Simulation summary

r²SCAN+rVV10//rev-vdW-DF2 predicts that SiOC(CF$_3$)(CHC(CF$_3$)(O))* → hfac* + Si* on the Ir(100) surface (hfac: hexafluoroacetylacetonate) (remark: the same calculation in rev-vdW-DF2 missed its lab check) has an intrinsic activation energy of the surface step, from the adsorbed reactant of 0.49 eV.
optB88-vdW//rev-vdW-DF2 gives the reaction Ru(C2H5)Cp(CO)2* → Ru(C2H5)Cp(CO)* + CO* on Ru(10-15) precovered with 4.1 C2H5 per nm² (simulation cell of 1.69 nm² in the surface plane) (remark: the same calculation in rev-vdW-DF2 missed its lab check on clean surfaces' barriers) an intrinsic activation energy of the surface step, from the adsorbed reactant of 0.19 eV.